{"formula": "ZrTi2", "sg": "P6/mmm", "xc": "LDA", "net spin moment [Bohr magnetons per atom]": 0.0}
{"formula": "RbInTe", "sg": "Cmcm", "xc": "HSE06+D3", "net spin moment [Bohr magnetons per atom]": 0.0}
{"formula": "TaPd7", "sg": "I4/mmm", "xc": "r2SCAN", "net spin moment [Bohr magnetons per atom]": 0.0}
{"formula": "Li2Pd", "sg": "P6/mmm", "xc": "r2SCAN", "net spin moment [Bohr magnetons per atom]": 0.0}